## hexagonal niobium telluride (Nb3Te4) [P6_3/m], (12-30)-oriented surface
r2SCAN+rVV10 results
specific surface energy: 0.8 J/m²

## cubic Li2PtCu intermetallic [Fm-3m], (111)-oriented surface
r2SCAN results
remark: perhaps lowered by a distortion
specific surface energy: 1.0 J/m²

## orthorhombic Mn2Fe3 intermetallic [Cmme], (110)-oriented surface
r2SCAN results
specific surface energy: 2.2 J/m²

## monoclinic CoBi3 intermetallic [P2_1/c], (011)-oriented surface
r2SCAN+rVV10 results
specific surface energy: 0.3 J/m²

## triclinic LiLu(NO3)4 [P1], (110)-oriented surface
r2SCAN results
specific surface energy: 0.1 J/m²

## trigonal lanthanum copper indium oxide (La3Cu2InO9) [P-3c1], (11-21)-oriented surface
r2SCAN+U results
remark: may be polar
specific surface energy: 1.2 J/m²

## monoclinic bismuth copper oxide (Bi3CuO6) [P2/m], (100)-oriented surface
r2SCAN+U+rVV10 results
specific surface energy: 0.6 J/m²

## MnGaAs2 [I-42d], (103) surface
r2SCAN results
specific surface energy: 0.7 J/m²

## rhombohedral S [R-3], (41-50)-oriented surface
r2SCAN+D4 results
specific surface energy: 0.1 J/m²

## tetragonal lutetium yttrium cobalt carbide (LuYCo2C2) [P4_2/mcm], (001)-oriented surface
r2SCAN results
specific surface energy: 2.0 J/m²

## KGeH3 [Pnma], (210) surface
r2SCAN results
specific surface energy: 0.2 J/m²

## hexagonal ZrTiVMn3 intermetallic [P6_3mc], (0001)-oriented surface, no spin
PBEsol results
specific surface energy: 2.9 J/m²

## cubic lithium gold telluride (LiAuTe) [F-43m], (100)-oriented surface, another cut
r2SCAN+rVV10 results
specific surface energy: 0.8 J/m²

## hexagonal manganese iron germanide (Mn2Fe3Ge) [P6_3/mmc], (11-20)-oriented surface
r2SCAN results
specific surface energy: 1.7 J/m²

## VCr3Mn [Cmmm], (110) surface
r2SCAN results
specific surface energy: 2.6 J/m²

## tetragonal calcium magnesium palladium silicide (Ca4MgPdSi2) [I4/mcm], (411)-oriented surface
PBEsol results
specific surface energy: 0.9 J/m²

## monoclinic Mg9Sb4As2 [C2/m], (401)-oriented surface
r2SCAN+rVV10 results
specific surface energy: 0.6 J/m²

## monoclinic iron arsenide (Fe7As17) [C2/m], (11-1)-oriented surface
r2SCAN results
specific surface energy: 0.8 J/m²

## orthorhombic Sc3GeSe2 [Immm], (103)-oriented surface
r2SCAN results
specific surface energy: 0.7 J/m²

## SrSiAs2 [I-42d], (110) surface
r2SCAN results
specific surface energy: 0.6 J/m²

## tetragonal Ca4P2Te [I-42d], (211)-oriented surface
r2SCAN results
specific surface energy: 0.7 J/m²

## orthorhombic beryllium bromide (BeBr2) [Pbcm], (100)-oriented surface
r2SCAN+rVV10 results
specific surface energy: 0.1 J/m²

## cubic bismuth iron oxide (BiFeO3) [P2_13], (210)-oriented surface
r2SCAN+U results
specific surface energy: 0.7 J/m²

## tetragonal yttrium manganese silicide (YMn2Si2) [I4/mmm], (116)-oriented surface
r2SCAN results
specific surface energy: 1.7 J/m²